DFT results

- La$_{6}$CO$_{5}$ [No. 12]: DFT (PBEsol) calculated band gap 0.00 eV
- Rb4KF5 [I4/mmm], (100) surface, 5.9 Å film: DFT (r2SCAN) ionization energy 5.55 eV
- Ga$_{6}$InP$_{3}$Sb$_{4}$ [No. 8], neutral P vacancy (site 1 of 3), calculated in a cell of 42 atoms: DFT (r2SCAN) calculated gap between filled and empty levels 0.000 eV
- Cd5ZnTe6 [Pm], neutral H interstitial, 24-atom cell, from the pure elements: DFT (PBEsol) defect formation energy 1.61 eV
- iron cobalt germanide Fe$_{2}$CoGe [No. 216]: PBEsol+DMFT largest lasting moment of a d shell in the paramagnet 2.491 μB, largest instantaneous moment of a d shell 2.707 μB
- Hf$_{7}$TiMo$_{6}$ intermetallic [No. 6]: hybrid DFT (HSE06) density of states within about 0.4 eV of the Fermi level 0.842 states/eV per atom
- magnesium yttrium telluride MgY$_{4}$Te$_{5}$ [No. 87], neutral native Y interstitial, 30-atom cell, chemical potentials of the pure elements: hybrid DFT (HSE06) (remark: doubtful: it includes the strain energy of another functional's geometry) defect formation energy 2.16 eV
- Ga$_{2}$Mg$_{3}$Si$_{3}$N$_{8}$ [No. 81], neutral Ga vacancy (site 1 of 2), 32-atom cell, chemical potentials of the pure elements: r²SCAN+D3(BJ)-ATM (remark: doubtful: it includes the strain energy of another functional's geometry) defect formation energy 7.76 eV